DFT results

An O atom (bonded to O and 2 Hf of the surface) of adsorbed atomic O on hydroxylated monoclinic HfO₂(1̄11) surface (2.3 terminal OH/nm², 2.3 bridging OH/nm²) (adsorbed at a surface density of 0.76 × 10¹⁴ per cm²) was studied in r2SCAN on r2SCAN+rVV10 geometries, where its ground-state Bader charge of O equals -0.61 e.